A complex of substitutional F on the C site and an interstitial N atom (F_{C}–N_{i}) in 4H-CSi (4H polytype, charge +1, spin 1/2, on the hexagonal site of C, about Cs symmetry, nucleus: C with 4 Si at 1.85 to 1.89 Å, 2.64 Å from the atom with the most spin, mean of 2 alike) was studied in r²SCAN on HSE06 geometries (remark: a lower, rearranged state exists; in a test radical the isotropic part was over 25% off the all-electron value), where its isotropic HFCC for ¹³C equals 3.93 MHz and its ¹³C anisotropic hyperfine parameter b (A∥ = a + 2b) equals 2.64 MHz.